Relaxed structures from a DFT study of Ga on Si's site next to a vacancy of Si in SiC (P63mc)

They can include metastable forms and reference structures, such as a clean host or a free molecule. Learned potentials proposed many of the starting structures, and made any amorphous part.

A periodic cell (C80GaSi78, charge -3, net moment 2 μB), relaxed in HSE06:
159
Lattice="-6.1558 10.6622 0 7.6948 -2.6655 -10.0772 -12.3116 -5.3311 0" pbc="T T T"
Si 4.596 -2.666 -10.073
Si -4.626 2.679 -10.051
Si -0.012 5.319 -10.066
Si -1.538 2.678 -10.04
C -6.159 -5.33 -8.188
C -3.08 -5.333 -8.189
C -7.694 -2.667 -8.189
C -4.616 -2.662 -8.193
C -1.535 -2.666 -8.192
C 1.544 -2.673 -8.195
C 4.615 -2.669 -8.188
C -9.232 -0.001 -8.186
C -6.161 0 -8.194
C -3.074 0.007 -8.195
C 0.006 0.001 -8.184
C 3.075 -0.002 -8.194
C -10.776 2.665 -8.186
C -7.699 2.663 -8.195
C -4.632 2.659 -8.166
C -1.517 2.658 -8.155
C 1.543 2.665 -8.185
C -6.148 5.33 -8.201
C 0.005 5.327 -8.178
C -3.057 5.315 -8.043
Si -4.617 -6.219 -7.553
Si -6.153 -3.554 -7.554
Si -3.073 -3.554 -7.559
Si 0.014 -3.565 -7.572
Si -7.693 -0.889 -7.556
Si -4.614 -0.878 -7.568
Si -1.536 -0.888 -7.564
Si 1.539 -0.909 -7.566
Si 4.609 -0.9 -7.563
Si -9.234 1.78 -7.557
Si -6.156 1.783 -7.553
Si -3.076 1.791 -7.56
Si 3.077 1.771 -7.559
Si -7.676 4.447 -7.572
Si 1.536 4.444 -7.553
Si -4.574 4.463 -7.58
Si -1.567 4.457 -7.556
Si -3.079 7.052 -7.581
Si -0.009 7.103 -7.559
Si 0.003 1.774 -7.543
C -7.705 -6.222 -5.68
C -9.234 -3.558 -5.668
C -6.152 -3.552 -5.667
C -3.079 -3.552 -5.67
C -10.764 -0.89 -5.656
C -7.692 -0.89 -5.664
C -4.615 -0.872 -5.689
C -1.54 -0.887 -5.667
C 1.534 -0.891 -5.665
C -12.313 1.777 -5.658
C -9.235 1.777 -5.661
C -6.162 1.777 -5.665
C -3.074 1.787 -5.663
C -10.774 4.444 -5.662
C -7.688 4.438 -5.684
C -4.632 4.433 -5.653
C -6.153 7.105 -5.669
C -3.079 7.127 -5.653
C 0.009 1.771 -5.649
C -1.508 4.431 -5.636
Si -3.074 5.329 -5.078
Si -6.17 -5.335 -5.03
Si -10.767 -2.668 -5.031
Si -7.691 -2.672 -5.034
Si -1.537 -2.672 -5.044
Si -4.615 -2.645 -5.032
Si -12.307 -0.003 -5.029
Si -9.226 0 -5.031
Si -6.151 0.007 -5.038
Si -3.08 0.012 -5.046
Si -0.001 -0.005 -5.036
Si 3.073 -0.005 -5.04
Si -10.775 2.671 -5.032
Si -7.692 2.67 -5.037
Si -4.622 2.673 -5.04
Si -1.531 2.67 -5.031
Si -9.22 5.327 -5.034
Si -6.152 5.324 -5.04
Si -4.613 7.992 -5.04
Si -1.55 7.998 -5.037
C -9.259 -5.333 -3.151
C -7.698 -2.675 -3.167
C -4.623 -2.549 -3.194
C -6.157 0.023 -3.17
C -3.071 0.027 -3.166
C -12.404 5.283 -3.191
C -9.146 5.289 -3.192
C -3.072 5.328 -3.16
C -7.696 7.993 -3.164
C -10.772 -2.664 -3.145
C -12.3 0.007 -3.139
C -9.227 0 -3.144
C -0.011 -0.003 -3.145
C -13.858 2.652 -3.146
C -10.77 2.673 -3.144
C -7.689 2.658 -3.149
C -4.615 2.667 -3.148
C -1.534 2.669 -3.141
C -6.139 5.335 -3.146
C -4.624 7.996 -3.147
Si -7.698 -4.451 -2.528
Si -10.784 -4.445 -2.518
Si -12.309 -1.772 -2.516
Si -9.217 -1.783 -2.506
Si -6.157 -1.755 -2.49
Si -3.094 -1.761 -2.541
Si -13.854 0.884 -2.524
Si -10.763 0.899 -2.513
Si -7.68 0.889 -2.509
Si -4.621 0.886 -2.524
Si -1.547 0.893 -2.514
Si -15.395 3.552 -2.523
Si -12.325 3.567 -2.522
Si -9.218 3.573 -2.522
Si -6.155 3.557 -2.523
Si -3.079 3.557 -2.524
Si -7.695 6.211 -2.527
Si -4.608 6.216 -2.526
Ga -10.776 6.257 -2.498
Si -6.17 8.878 -2.515
C -6.287 -1.697 -0.707
C -2.908 -1.676 -0.706
C -10.784 -4.444 -0.623
C -12.321 -1.771 -0.622
C -9.261 -1.785 -0.617
C -13.855 0.885 -0.625
C -10.77 0.896 -0.62
C -7.696 0.917 -0.617
C -4.623 0.895 -0.63
C -1.541 0.904 -0.618
C -12.325 3.547 -0.622
C -15.392 3.554 -0.627
C -9.223 3.56 -0.622
C -6.156 3.56 -0.624
C -3.084 3.556 -0.624
C -10.772 6.045 -0.564
C -13.861 6.219 -0.629
C -7.69 6.218 -0.621
C -4.613 6.22 -0.624
C -6.148 8.88 -0.618
Si -10.779 -2.663 -0.001
Si -7.646 -2.642 -0.029
Si -6.157 -0.052 -0.025
Si -12.308 0.006 -0.004
Si -9.221 -0.003 -0.009
Si -0.01 -0.003 0
Si -16.925 2.666 -0.001
Si -13.852 2.666 -0.006
Si -10.769 2.684 -0.01
Si -7.699 2.671 -0.001
Si -4.625 2.659 -0.008
Si -1.543 2.672 0
Si -15.387 5.338 -0.008
Si -6.159 5.334 -0.002
Si -3.079 5.329 -0.001

A periodic cell (C80GaSi78, charge -2, net moment 3 μB), relaxed in HSE06:
159
Lattice="-6.1558 10.6622 0 7.6948 -2.6655 -10.0772 -12.3116 -5.3311 0" pbc="T T T"
Si 0.011 -5.328 -10.064
Si 1.539 -2.678 -10.066
C -6.157 -5.331 -8.192
C -3.079 -5.335 -8.197
C -7.695 -2.666 -8.191
C -4.614 -2.665 -8.194
C -1.534 -2.665 -8.196
C 1.541 -2.654 -8.17
C 4.617 -2.665 -8.191
C -9.233 -0.002 -8.187
C -6.158 0 -8.193
C -3.076 0.001 -8.192
C 0.002 0 -8.188
C 3.076 -0.001 -8.195
C -10.774 2.665 -8.189
C -7.701 2.664 -8.194
C -4.624 2.663 -8.189
C -1.529 2.661 -8.181
C 1.539 2.665 -8.191
C -6.165 5.326 -8.173
C -3.066 5.335 -8.163
C 0.003 5.331 -8.185
Si -4.616 -6.218 -7.555
Si -6.154 -3.554 -7.554
Si -3.07 -3.558 -7.566
Si 0.003 -3.556 -7.554
Si -7.692 -0.89 -7.551
Si -4.616 -0.885 -7.559
Si -1.539 -0.89 -7.559
Si 1.538 -0.887 -7.55
Si 4.614 -0.889 -7.56
Si -9.234 1.777 -7.555
Si -6.158 1.782 -7.559
Si -3.079 1.781 -7.563
Si 0 1.775 -7.555
Si 3.075 1.774 -7.562
Si -7.696 4.44 -7.552
Si -4.614 4.443 -7.558
Si -1.538 4.439 -7.553
Si 1.54 4.441 -7.556
Si -3.077 7.11 -7.55
Si -0.001 7.108 -7.556
C -7.699 -6.22 -5.674
C -9.243 -3.561 -5.679
C -6.155 -3.553 -5.669
C -3.063 -3.561 -5.691
C -10.771 -0.89 -5.661
C -7.694 -0.891 -5.662
C -4.618 -0.883 -5.678
C -1.54 -0.89 -5.663
C 1.536 -0.887 -5.657
C -12.31 1.778 -5.661
C -9.235 1.776 -5.662
C -6.161 1.786 -5.675
C -3.079 1.777 -5.664
C -0.001 1.774 -5.66
C -10.773 4.444 -5.667
C -7.698 4.44 -5.669
C -4.615 4.445 -5.66
C -1.534 4.441 -5.655
C -6.153 7.108 -5.66
C -3.074 7.112 -5.655
Si -9.234 -5.332 -5.034
Si -6.147 -5.321 -5.028
Si -7.702 -2.676 -5.029
Si -4.597 -2.682 -5.042
Si -1.541 -2.67 -5.035
Si -12.309 0.001 -5.036
Si -9.228 -0.002 -5.033
Si -6.153 0.01 -5.029
Si -3.085 -0.005 -5.034
Si -0.004 -0.003 -5.035
Si -13.848 2.672 -5.033
Si -10.771 2.672 -5.033
Si -7.696 2.671 -5.031
Si -4.621 2.667 -5.039
Si -1.542 2.664 -5.037
Si 1.539 2.661 -5.037
Si -9.243 5.342 -5.021
Si -6.161 5.329 -5.035
Si -3.077 5.332 -5.038
Si -4.616 7.996 -5.035
C -7.792 -2.719 -3.186
C -4.514 -2.573 -3.243
C -6.157 0.095 -3.183
C -12.452 5.253 -3.199
C -9.126 5.279 -3.191
C -9.258 -5.347 -3.148
C -10.795 -2.665 -3.149
C -12.308 0.001 -3.148
C -9.232 -0.003 -3.148
C -3.071 0.01 -3.146
C -0.006 0 -3.147
C -13.849 2.654 -3.145
C -10.772 2.664 -3.148
C -7.707 2.672 -3.145
C -4.611 2.68 -3.149
C -1.543 2.67 -3.148
C -6.145 5.336 -3.146
C -3.071 5.332 -3.148
C -7.662 8 -3.148
C -4.609 7.992 -3.147
Si -10.78 -4.444 -2.523
Si -7.705 -4.437 -2.523
Si -12.318 -1.776 -2.521
Si -9.237 -1.792 -2.529
Ga -6.147 -1.816 -2.508
Si -3.058 -1.798 -2.523
Si -13.848 0.888 -2.52
Si -10.764 0.891 -2.521
Si -7.68 0.895 -2.529
Si -4.628 0.891 -2.53
Si -1.545 0.89 -2.52
Si -15.386 3.55 -2.522
Si -12.3 3.564 -2.516
Si -9.246 3.583 -2.519
Si -6.163 3.557 -2.526
Si -3.081 3.558 -2.522
Si -7.712 6.226 -2.519
Si -4.614 6.217 -2.521
Si -6.146 8.882 -2.519
C -10.776 -4.443 -0.627
C -12.312 -1.776 -0.626
C -9.233 -1.779 -0.626
C -13.85 0.887 -0.624
C -10.77 0.889 -0.625
C -7.69 0.888 -0.625
C -4.618 0.887 -0.626
C -1.538 0.891 -0.623
C -12.312 3.549 -0.623
C -15.389 3.553 -0.625
C -9.231 3.552 -0.623
C -6.156 3.555 -0.626
C -3.079 3.554 -0.625
C -13.859 6.223 -0.624
C -7.687 6.222 -0.622
C -4.613 6.219 -0.623
C -9.226 8.888 -0.622
C -6.152 8.885 -0.621
C -6.157 -1.775 -0.508
C -10.77 6.222 -0.464
Si -10.768 -2.666 -0.006
Si -12.308 0.001 -0.002
Si -9.226 -0.002 -0.01
Si -3.081 -0.004 -0.007
Si 0 0 -0.001
Si -16.926 2.666 0
Si -13.848 2.667 -0.003
Si -10.77 2.671 -0.004
Si -7.696 2.662 -0.006
Si -4.62 2.659 -0.007
Si -1.539 2.666 -0.002
Si -15.387 5.335 -0.006
Si -12.31 5.337 -0.024
Si -9.236 5.335 -0.018
Si -6.158 5.332 -0.005
Si -3.076 5.33 0
Si -10.778 8.001 0
Si -7.698 7.996 -0.001

A periodic cell (C80GaSi78, net moment 1 μB), relaxed in HSE06:
159
Lattice="-6.1558 10.6622 0 7.6948 -2.6655 -10.0772 -12.3116 -5.3311 0" pbc="T T T"
Si 0.001 -5.335 -10.054
Si -3.075 -0.004 -10.069
Si 0.003 -0.004 -10.076
Si -7.693 2.667 -10.059
Si -4.642 2.653 -10.053
Si -1.52 2.651 -10.073
Si 1.543 2.664 -10.075
Si 0 5.332 -10.074
C -6.154 -5.33 -8.195
C -3.073 -5.33 -8.198
C -7.695 -2.663 -8.193
C -4.615 -2.662 -8.194
C -1.537 -2.664 -8.189
C 1.539 -2.666 -8.191
C 4.617 -2.668 -8.193
C -9.237 0.001 -8.191
C -6.157 0.003 -8.195
C -3.075 0.001 -8.186
C 0 0 -8.189
C 3.077 0.002 -8.193
C -10.774 2.662 -8.195
C -7.707 2.659 -8.171
C -4.614 2.655 -8.158
C -1.528 2.66 -8.175
C 1.542 2.665 -8.187
C -6.154 5.343 -8.168
C -3.078 5.334 -8.184
C 0 5.331 -8.186
Si -4.608 -6.224 -7.581
Si -3.075 -3.552 -7.568
Si -6.156 -3.548 -7.571
Si -7.696 -0.882 -7.564
Si -4.618 -0.882 -7.566
Si -1.538 -0.889 -7.556
Si 1.536 -0.891 -7.564
Si 4.615 -0.89 -7.578
Si -9.238 1.775 -7.552
Si 0.008 1.773 -7.55
Si 3.081 1.779 -7.557
Si -7.692 4.442 -7.56
Si -4.617 4.442 -7.553
Si -1.539 4.441 -7.558
Si 1.54 4.441 -7.557
Si -3.08 7.11 -7.558
Si 0 7.108 -7.56
Si 0 -3.55 -7.55
Si -6.162 1.777 -7.548
Si -3.073 1.776 -7.547
C -7.71 -6.23 -5.679
C -9.229 -3.553 -5.664
C -6.157 -3.549 -5.676
C -3.078 -3.55 -5.673
C -10.772 -0.889 -5.662
C -7.694 -0.875 -5.68
C -4.619 -0.875 -5.678
C -1.541 -0.888 -5.662
C 1.531 -0.893 -5.677
C -12.312 1.778 -5.663
C -9.239 1.778 -5.659
C -6.159 1.782 -5.656
C -3.074 1.778 -5.655
C 0.004 1.776 -5.658
C -10.761 4.435 -5.691
C -7.693 4.444 -5.665
C -4.617 4.445 -5.658
C -1.538 4.443 -5.662
C -6.158 7.112 -5.657
C -3.08 7.108 -5.663
Si -6.138 -5.333 -5.123
Si -4.617 -2.663 -5.066
Si -9.243 5.341 -5.064
Si -10.767 -2.667 -5.035
Si -1.541 -2.663 -5.038
Si -7.696 -2.646 -5.04
Si -9.233 0.002 -5.038
Si -6.158 0.006 -5.04
Si -3.079 0.002 -5.037
Si -0.001 -0.001 -5.039
Si 3.067 -0.002 -5.047
Si -10.773 2.663 -5.041
Si -7.699 2.669 -5.037
Si -4.616 2.668 -5.037
Si -1.535 2.666 -5.037
Si -6.157 5.334 -5.037
Si -3.078 5.33 -5.04
Si 0.001 5.329 -5.04
Si -4.619 7.998 -5.038
Si -1.541 7.991 -5.044
C -12.499 5.125 -3.303
C -9.315 -5.393 -3.194
C -7.698 -2.554 -3.192
C -4.619 -2.467 -3.23
C -9.24 0.013 -3.15
C -6.151 0.032 -3.151
C -0.009 -0.001 -3.151
C -13.865 2.652 -3.155
C -9.097 5.247 -3.21
C -3.078 5.331 -3.151
C -10.767 -2.665 -3.148
C -12.31 -0.003 -3.15
C -3.074 0.013 -3.149
C -10.765 2.646 -3.149
C -7.695 2.668 -3.148
C -4.615 2.675 -3.148
C -1.535 2.67 -3.149
C -6.154 5.33 -3.148
C -7.694 8 -3.149
C -4.625 7.982 -3.149
Si -10.776 -4.446 -2.52
Ga -7.685 -4.39 -2.478
Si -12.306 -1.78 -2.52
Si -9.226 -1.762 -2.526
Si -6.181 -1.753 -2.519
Si -3.064 -1.771 -2.513
Si -13.85 0.873 -2.515
Si -10.769 0.878 -2.517
Si -7.699 0.893 -2.518
Si -4.615 0.899 -2.52
Si -1.538 0.895 -2.52
Si -15.402 3.547 -2.519
Si -12.292 3.487 -2.495
Si -9.247 3.538 -2.5
Si -6.158 3.556 -2.518
Si -3.076 3.555 -2.52
Si -7.691 6.238 -2.504
Si -4.617 6.216 -2.517
Si -6.155 8.886 -2.519
C -10.771 -4.445 -0.625
C -12.309 -1.777 -0.626
C -9.228 -1.777 -0.626
C -6.161 -1.776 -0.626
C -13.85 0.885 -0.625
C -10.77 0.887 -0.623
C -7.694 0.888 -0.624
C -4.616 0.889 -0.624
C -1.538 0.889 -0.626
C -12.311 3.545 -0.619
C -9.232 3.546 -0.618
C -15.391 3.555 -0.624
C -6.156 3.554 -0.623
C -3.077 3.554 -0.626
C -7.69 6.22 -0.619
C -4.616 6.219 -0.624
C -9.23 8.886 -0.625
C -6.157 8.883 -0.626
C -13.855 6.218 -0.503
C -10.772 6.205 -0.421
Si -10.765 -2.666 -0.01
Si -12.309 -0.001 -0.003
Si -9.23 -0.004 -0.001
Si -6.156 -0.002 -0.003
Si -3.077 0.002 -0.006
Si 0.003 -0.001 -0.006
Si -13.857 2.663 -0.002
Si -4.616 2.666 -0.004
Si -1.536 2.666 -0.007
Si -3.078 5.33 -0.002
Si -10.776 8.014 -0.01
Si -4.617 7.998 -0.002

A periodic cell (C80GaSi78, net moment 1 μB), relaxed in HSE06:
159
Lattice="-6.1558 10.6622 0 7.6948 -2.6655 -10.0772 -12.3116 -5.3311 0" pbc="T T T"
Si 0.004 -5.329 -10.056
Si 1.54 -2.67 -10.058
Si -9.23 -0.002 -10.076
Si -1.516 2.657 -10.076
Si 0.007 5.331 -10.066
Si -3.078 5.359 -10.054
C -6.158 -5.333 -8.194
C -3.079 -5.336 -8.197
C -7.696 -2.667 -8.193
C -4.615 -2.667 -8.195
C -1.533 -2.666 -8.195
C 1.541 -2.655 -8.169
C 4.618 -2.667 -8.19
C -9.233 -0.002 -8.188
C -6.157 0.001 -8.194
C -3.074 0.001 -8.191
C 0.002 -0.001 -8.188
C 3.075 -0.002 -8.195
C -10.773 2.663 -8.19
C -7.699 2.664 -8.194
C -4.619 2.666 -8.189
C -1.529 2.661 -8.177
C 1.539 2.665 -8.191
C -6.165 5.325 -8.169
C -3.065 5.335 -8.159
C 0.004 5.33 -8.182
Si -4.618 -6.222 -7.567
Si -6.16 -3.556 -7.57
Si -3.069 -3.559 -7.58
Si 0.003 -3.555 -7.554
Si -7.695 -0.891 -7.558
Si -4.616 -0.885 -7.578
Si -1.536 -0.891 -7.561
Si 1.539 -0.887 -7.55
Si 4.612 -0.89 -7.568
Si -9.234 1.775 -7.558
Si -6.159 1.781 -7.565
Si -3.077 1.78 -7.562
Si 0.005 1.772 -7.553
Si 3.075 1.772 -7.564
Si -7.697 4.438 -7.558
Si -4.615 4.444 -7.555
Si 1.542 4.44 -7.555
Si 0 7.108 -7.556
Si -1.533 4.44 -7.547
Si -3.077 7.114 -7.547
C -7.705 -6.224 -5.679
C -9.244 -3.562 -5.68
C -6.16 -3.554 -5.676
C -3.064 -3.561 -5.69
C -10.771 -0.891 -5.661
C -7.694 -0.892 -5.665
C -4.616 -0.871 -5.679
C -1.54 -0.891 -5.664
C 1.535 -0.889 -5.658
C -12.311 1.777 -5.661
C -9.235 1.775 -5.663
C -6.159 1.787 -5.677
C -3.079 1.78 -5.665
C -0.002 1.773 -5.66
C -10.776 4.44 -5.673
C -7.696 4.439 -5.665
C -4.616 4.444 -5.66
C -1.535 4.441 -5.655
C -6.155 7.107 -5.659
C -3.076 7.11 -5.655
Si -6.157 -5.331 -5.066
Si -4.606 -2.679 -5.121
Si -9.247 5.334 -5.064
Si -7.712 -2.674 -5.04
Si -1.534 -2.666 -5.042
Si -12.309 -0.001 -5.037
Si -9.231 -0.004 -5.037
Si -6.16 0.01 -5.048
Si -3.075 0.004 -5.046
Si -0.001 -0.001 -5.037
Si 3.073 -0.002 -5.04
Si -13.85 2.667 -5.038
Si -10.773 2.664 -5.04
Si -7.699 2.665 -5.039
Si -4.619 2.668 -5.04
Si -1.539 2.665 -5.039
Si 1.537 2.661 -5.039
Si -6.157 5.33 -5.039
Si -3.076 5.331 -5.038
Si -4.616 7.996 -5.037
C -4.529 -2.405 -3.3
C -9.258 -5.351 -3.152
C -10.796 -2.668 -3.151
C -7.795 -2.718 -3.192
C -3.075 0.018 -3.156
C -6.144 0.102 -3.195
C -7.699 2.67 -3.15
C -4.612 2.679 -3.151
C -1.546 2.667 -3.15
C -12.483 5.235 -3.23
C -9.089 5.256 -3.21
C -12.311 -0.002 -3.149
C -9.234 -0.006 -3.149
C -0.005 -0.003 -3.149
C -13.853 2.654 -3.15
C -10.773 2.66 -3.15
C -6.149 5.331 -3.149
C -3.074 5.331 -3.15
C -7.665 7.998 -3.149
C -4.612 7.99 -3.148
Si -10.781 -4.444 -2.522
Si -7.729 -4.433 -2.521
Si -12.319 -1.778 -2.521
Si -9.249 -1.792 -2.527
Ga -6.197 -1.814 -2.478
Si -3.006 -1.762 -2.495
Si -13.849 0.883 -2.52
Si -10.769 0.882 -2.519
Si -7.696 0.887 -2.518
Si -4.618 0.901 -2.519
Si -1.53 0.896 -2.515
Si -15.389 3.547 -2.52
Si -12.306 3.539 -2.514
Si -9.25 3.544 -2.504
Si -6.158 3.555 -2.519
Si -3.079 3.559 -2.519
Si -7.68 6.238 -2.501
Si -4.61 6.218 -2.518
Si -6.136 8.886 -2.515
C -10.775 -4.444 -0.628
C -12.312 -1.778 -0.627
C -9.232 -1.781 -0.627
C -13.849 0.886 -0.626
C -10.77 0.888 -0.625
C -7.69 0.886 -0.624
C -4.617 0.886 -0.624
C -1.537 0.89 -0.624
C -12.309 3.55 -0.626
C -15.388 3.552 -0.625
C -9.23 3.55 -0.62
C -6.156 3.554 -0.625
C -3.078 3.554 -0.626
C -13.856 6.224 -0.627
C -7.684 6.223 -0.619
C -4.613 6.219 -0.624
C -9.223 8.889 -0.618
C -6.151 8.884 -0.621
C -6.156 -1.774 -0.504
C -10.759 6.227 -0.425
Si -10.77 -2.668 -0.008
Si -12.309 -0.001 -0.007
Si -9.228 -0.004 -0.008
Si -3.077 0.006 0
Si 0.002 -0.001 0
Si -13.851 2.663 -0.006
Si -10.77 2.665 -0.001
Si -7.69 2.659 0
Si -4.618 2.663 -0.004
Si -1.539 2.667 -0.004
Si -15.391 5.332 -0.006
Si -12.327 5.326 -0.015
Si -6.149 5.329 0.001
Si -3.076 5.33 -0.003

A periodic cell (C80GaSi78, charge -1, net moment 2 μB), relaxed in HSE06:
159
Lattice="-6.1558 10.6622 0 7.6948 -2.6655 -10.0772 -12.3116 -5.3311 0" pbc="T T T"
Si 0.008 -5.324 -10.062
Si 1.539 -2.672 -10.064
Si 0.001 5.334 -10.073
Si -3.083 5.36 -10.056
C -6.158 -5.33 -8.194
C -3.078 -5.335 -8.199
C -7.696 -2.665 -8.192
C -4.615 -2.665 -8.196
C -1.533 -2.663 -8.198
C 1.54 -2.652 -8.17
C 4.617 -2.665 -8.191
C -9.232 -0.001 -8.188
C -6.157 0 -8.192
C -3.077 0.001 -8.191
C 0 0.002 -8.19
C 3.075 0.001 -8.197
C -10.774 2.666 -8.19
C -7.7 2.663 -8.196
C -4.623 2.665 -8.185
C -1.53 2.664 -8.178
C 1.539 2.667 -8.192
C -6.164 5.327 -8.173
C -3.066 5.339 -8.155
C 0.004 5.332 -8.183
Si -4.617 -6.218 -7.564
Si -6.156 -3.553 -7.562
Si -3.068 -3.556 -7.576
Si 0.003 -3.554 -7.556
Si -7.693 -0.889 -7.553
Si -4.617 -0.887 -7.561
Si -1.538 -0.889 -7.56
Si 1.537 -0.885 -7.552
Si 4.612 -0.889 -7.567
Si -9.234 1.777 -7.557
Si -6.16 1.78 -7.559
Si -3.079 1.78 -7.559
Si 0.003 1.775 -7.554
Si 3.075 1.775 -7.564
Si -7.695 4.439 -7.56
Si -4.615 4.445 -7.555
Si 1.541 4.442 -7.556
Si -0.001 7.11 -7.557
Si -1.535 4.443 -7.548
Si -3.078 7.116 -7.547
C -7.705 -6.222 -5.679
C -9.244 -3.56 -5.681
C -6.157 -3.553 -5.674
C -3.06 -3.561 -5.697
C -10.771 -0.889 -5.662
C -7.694 -0.891 -5.663
C -4.617 -0.889 -5.671
C -1.54 -0.89 -5.665
C 1.534 -0.887 -5.659
C -12.311 1.779 -5.661
C -9.235 1.778 -5.663
C -6.159 1.784 -5.675
C -3.079 1.775 -5.663
C -0.002 1.775 -5.66
C -10.773 4.445 -5.67
C -7.69 4.437 -5.674
C -4.613 4.443 -5.66
C -1.533 4.441 -5.654
C -6.152 7.108 -5.661
C -3.075 7.112 -5.654
Si -6.157 -5.324 -5.057
Si -4.598 -2.692 -5.065
Si -9.234 5.339 -5.06
Si -7.707 -2.674 -5.034
Si -1.535 -2.668 -5.04
Si -12.308 0.001 -5.036
Si -9.229 -0.002 -5.036
Si -6.155 0.007 -5.032
Si -3.083 -0.006 -5.036
Si -0.004 -0.001 -5.037
Si 3.072 0 -5.039
Si -13.849 2.67 -5.036
Si -10.771 2.671 -5.038
Si -7.695 2.668 -5.037
Si -4.62 2.666 -5.039
Si -1.541 2.663 -5.037
Si 1.538 2.663 -5.038
Si -6.155 5.329 -5.04
Si -3.075 5.332 -5.038
Si -4.616 7.998 -5.036
C -9.266 -5.348 -3.151
C -10.796 -2.664 -3.151
C -7.795 -2.716 -3.188
C -4.514 -2.582 -3.242
C -6.154 0.09 -3.184
C -12.496 5.239 -3.225
C -9.076 5.268 -3.222
C -12.308 0.002 -3.148
C -9.233 0 -3.149
C -3.077 0 -3.148
C -0.008 0 -3.149
C -13.853 2.657 -3.148
C -10.773 2.669 -3.149
C -7.703 2.677 -3.149
C -4.61 2.677 -3.15
C -1.546 2.666 -3.149
C -6.137 5.333 -3.15
C -3.07 5.332 -3.149
C -7.658 8.001 -3.15
C -4.609 7.992 -3.148
Si -10.786 -4.441 -2.524
Si -7.733 -4.429 -2.524
Si -12.32 -1.777 -2.522
Si -9.242 -1.788 -2.529
Ga -6.161 -1.818 -2.499
Si -3.041 -1.797 -2.512
Si -13.847 0.886 -2.52
Si -10.766 0.889 -2.52
Si -7.683 0.892 -2.527
Si -4.627 0.891 -2.527
Si -1.544 0.889 -2.519
Si -12.307 3.549 -2.512
Si -15.39 3.55 -2.521
Si -9.246 3.565 -2.514
Si -6.157 3.556 -2.524
Si -3.08 3.558 -2.521
Si -7.677 6.237 -2.516
Si -4.607 6.219 -2.52
Si -6.14 8.887 -2.518
C -10.777 -4.442 -0.629
C -12.313 -1.775 -0.627
C -9.233 -1.777 -0.627
C -13.849 0.889 -0.626
C -10.77 0.892 -0.625
C -7.691 0.891 -0.627
C -4.618 0.888 -0.626
C -1.538 0.891 -0.624
C -15.389 3.554 -0.625
C -12.312 3.553 -0.623
C -9.233 3.557 -0.623
C -6.156 3.556 -0.627
C -3.079 3.555 -0.626
C -13.86 6.226 -0.627
C -7.686 6.225 -0.624
C -4.613 6.221 -0.624
C -9.225 8.888 -0.619
C -6.152 8.886 -0.622
C -6.158 -1.772 -0.506
C -10.77 6.233 -0.414
Si -10.769 -2.665 -0.009
Si -12.309 0.002 -0.005
Si -9.226 0 -0.011
Si -3.08 0.001 -0.006
Si 0 0.002 -0.002
Si -16.926 2.666 0.001
Si -13.851 2.666 -0.002
Si -10.771 2.669 0
Si -7.693 2.663 -0.005
Si -4.619 2.662 -0.007
Si -1.539 2.667 -0.004
Si -15.392 5.334 -0.006
Si -12.329 5.332 -0.011
Si -9.218 5.33 -0.003
Si -6.153 5.332 -0.003
Si -3.076 5.331 -0.002
